Calculated properties

HSE06 on r2SCAN geometries gives an O atom (bonded to 3 Ga; to 2 Ga and 1 Zn without the defect; 3.85 Å from the defect) at an O vacancy holding one H (charge -1; as H on metal; the missing O was bonded to 2 Ga and 1 Zn; nearest metals Ga at 1.4 Å, Zn at 1.8 Å, Ga at 2.2 Å, Ga at 3.1 Å and Ga at 3.2 Å) in a-Ga-Zn-O (cation ratio Ga:Zn = 2:1) (remark: such values missed their lab check; a learned potential made the glass; metals trap two of the electrons; the sign means little, as η is near 1) a ¹⁷O quadrupolar coupling constant C_Q of 4.14 MHz.
r2SCAN on HSE06 geometries gives the N_O–Ga_Zr complex in monoclinic ZrO2 (space group P21/c, no. 14) (charge +3, spin 1/2, on the O site with 3 Zr at a mean 2.09 Å, about C1 symmetry, nucleus: O with 1 N at 1.29 Å and 2 Zr at 2.18 to 2.43 Å, 1.29 Å from the atom with the most spin) (remark: in a test radical the isotropic part was over 25% off the all-electron value) an isotropic part of the ¹⁷O hyperfine tensor of -34.2 MHz and an anisotropic ¹⁷O hyperfine coupling constant b (A∥ = a + 2b) of -42.2 MHz.
r2SCAN+rVV10 gives a zero-bias MIM junction of FE HfO2(001) (Pca2_1) with Mo(110) on both sides (film 10 cation planes thick, Mo (bcc) strained to fit the film, abrupt monodomain interfaces, cubic-fluorite reference for polarization, planes numbered starting from the interface P leaves) (remark: not checked against measurements) a N(E_F) in cation plane 1 of 0.099 per eV per cation, a N(E_F) in cation plane 2 of 0.0057 per eV per cation, a N(E_F) in cation plane 3 of 0.00029 per eV per cation, a N(E_F) in cation plane 4 of 1.8e-05 per eV per cation, a N(E_F) in cation plane 5 of 1.6e-06 per eV per cation and a N(E_F) in cation plane 6 of 3.6e-06 per eV per cation.
PBE0-D3(BJ)//ωB97X-D3(BJ) predicts that gaseous Sn(OEt)4 (name: tetraethoxotin) (remark: not checked against measurements) has an ionisation energy (vertical) of 9.12 eV, an adiabatic ionisation potential (AIP) for forming the rearranged cation of 8.18 eV, an EA_ad of 1.17 eV and an anion vertical electron detachment energy (VEDE) of 2.59 eV.
r2SCAN+rVV10 gives a C atom (bonded to 3 H and C; one of 2 alike) of intact adsorbed iPrOH on clean GaN(10-10) surface (adsorbate coverage of 1.01 per nm²) (remark: at best metastable, as a reacted form is lower) a length of the C–H bond of 1.09 Å, a bonded C–C distance of 1.51 Å and a vertical distance above the highest heavy atom of the adsorbate-free surface of 3.1 Å.
r2SCAN on HSE06 geometries gives a Hg_Si center in 4H-SiC (space group P63mc, no. 186) (4H polytype, charge -1, spin 1/2, on the hexagonal site of Si, about C1 symmetry, nucleus: C with 4 Si at 1.88 to 1.89 Å, 2.87 Å from the atom with the most spin) (remark: in a test radical the isotropic part was over 25% off the all-electron value) an A_iso(¹³C) of 18.6 MHz and a b(¹³C) (where A∥ = a + 2b) of 8.22 MHz.
r2SCAN+rVV10 gives a short-circuited Ru(0001)/wurtzite Al0.67Sc0.33N(0001)/Ru(0001) capacitor (8 cation planes thick, ordered alloy with zigzag chains of the rarer cation, hcp Ru strained to fit the film, abrupt single-domain model, with 1 N added for each outermost cation at its top interface, polarized toward the top interface, planes counted from the interface that the polarization points away from) (remark: not checked against measurements) an out-of-plane polar cation–anion displacement in cation layer 7 of 0.51 Å and an out-of-plane polar cation–anion displacement in cation layer 8 of 0.52 Å.
rev-vdW-DF2 predicts that the band of the symmetric C-H stretch of CH3 bonded to C (one mode per cell) at the reacting site after the step O-MoCl4* + BEt3 → O-MoEtCl3* + BEt2Cl (earlier: MoCl5 binds at O-H and loses Cl as HCl) on hydroxylated α-cristobalite SiO2(101) (single silanols, 4.9 OH/nm²) (supercell cross-section 1.6 nm²) (remark: such values missed their lab check in r2SCAN+rVV10; the product may have lower forms) has a harmonic vibrational wavenumber ν̃ of 2914 cm^-1.
r2SCAN meta-GGA predicts that cleavage fracture along a (111) sheet of Ni_i defects in Si (space group Fd-3m, no. 227) (Ni areal density 1.95 nm⁻², i.e. 1 per 4 in-plane primitive cells, uncharged cell, interlayer spacing 2.36 Å at the cut) has an unrelaxed separation energy at an opening displacement of 0.25 Å of 0.243 J m⁻², an unrelaxed separation energy at an opening displacement of 0.45 Å of 0.615 J m⁻², an unrelaxed separation energy at an opening displacement of 0.56 Å of 0.837 J m⁻², an unrelaxed separation energy at an opening displacement of 0.65 Å of 1.020 J m⁻², an unrelaxed separation energy at an opening displacement of 0.9 Å of 1.507 J m⁻² and an unrelaxed separation energy at an opening displacement of 2.2 Å of 3.042 J m⁻².
harmonic transition-state theory on r2SCAN+rVV10//rev-vdW-DF2 predicts that the reaction AlCpCl* → AlCl* + (Cp)* on Al-terminated NiAl(100) (remark: the same calculation in rev-vdW-DF2 missed its lab check on barriers) has a log10 of the backward rate constant in site⁻¹ s⁻¹ at 300 °C and unit coverages of -5.3.
HSE06 hybrid DFT gives the Si_Hf–Si_Hf complex in monoclinic HfO2 (space group P21/c, no. 14) (total magnetic moment 0 μB for q = -2 and 1 μB for q = -3, metastable configuration at q = -2) (remark: a lower electronic state was found; one charge is never the lowest (negative U); the pair isn't bound at some charges; the host also self-traps holes; such energies were too low in their lab check) a vertical emission energy for recombination of a valence band hole with the defect in charge state -3 of 3.36 eV.
RPBE on r2SCAN geometries predicts that Y-for-Ta substitution in amorphous Ta50C25N25 (averaged over sites) (remark: not checked against measurements; a learned potential made the glass) has a ΔE_sub, reference: bulk Y, bulk Ta of 0.60 eV.
PBEsol ΔSCF on r2SCAN+rVV10 geometries gives a surface Al atom (bonded to 4 O, and to N of the adsorbate; 1.7 Å below the adsorbate-free surface's top heavy atom) beside intact adsorbed ZrCp(NMe2)3 on amorphous Al2O3 with 7.2 OH groups/nm² (adsorbate coverage of 0.45 per nm²) (remark: its lab check passed, but had no case like this; one small patch, and a learned potential made the glass; the surface is metastable, as it has a lower form; at best metastable, as a reacted form is lower; a bond of the surface opens) a ΔE_B(Al 2p3/2) relative to the substrate line of 0.27 eV.
r2SCAN with half a core hole predicts that an O atom (neighbours In at 2.03 Å (which has 5 O), In at 2.04 Å (5 O), In at 2.16 Å (6 O); 3.88 Å from the defect) at an O vacancy (charge 0; the missing O was bonded to 1 In and 2 Ga; nearest metals In at 1.4 Å, Ga at 1.8 Å, Ga at 2.3 Å, In at 3.5 Å and In at 3.5 Å) in amorphous 3:1:1 indium-gallium-zinc oxide (remark: such values missed their lab check; a learned potential made the glass; it may ionize in a larger cell) has a chemical shift of the O K absorption edge onset vs. the same atom with the defect absent of -0.40 eV and an O K-edge XAS spectral centroid relative to that of the same atom in the absence of the defect of 0.26 eV.
G0W0 from r2SCAN + r2SCAN relaxation energies gives interstitial C in rhombohedral LaAlO3 (space group R-3c) (remark: r2SCAN misplaces the host's 4f levels; a lower state may be missing; an unsure finite-size correction; a charge may not be stable; the host's gap may be too narrow; not converged with the cell's size; not checked against measurements) a (4+/3+) charge transition level above the VBM of 2.82 eV.
r2SCAN ΔSCF on r2SCAN+rVV10 geometries predicts that a C atom (bonded to H and 2 C; one of 5 alike) of intact adsorbed aniline on hydroxylated hexagonal La2O3(0001) (10.0 OH/nm²) (adsorbate coverage of 0.83 per nm²) (remark: its lab check passed, but had no case like this; one of several forms of this termination; the surface is metastable, as it has a lower form; a bond of the surface opens; a little less sure, as it converged slowly) has a C 1s core-level binding energy (CLBE, from the surface's pre-adsorption vacuum level, aligned to one measured peak) of 288.93 eV.